Simulation summary

A Ga atom (bonded to 5 O; to 4 O without the defect; 3.60 Å from the defect) at an O vacancy holding one H (charge +1; as H on metal; the missing O was bonded to 2 In and 1 Zn; nearest metals Zn at 2.1 Å, In at 2.1 Å, In at 2.1 Å, Ga at 3.0 Å and Zn at 3.5 Å) in amorphous InGaZnO4 (cooled at 3 K/ps) was studied in DFT-r2SCAN (remark: not checked against measurements; a learned potential made the glass; without the cell's charged background, about 0.2 eV higher per unit of positive charge; with the core hole its sign may differ), where its initial-state Ga 1s binding energy relative to the average for gallium in the defect-free film equals -0.11 eV and its Ga 1s BE shift (initial state only, same atom, defective minus pristine) equals 0.04 eV.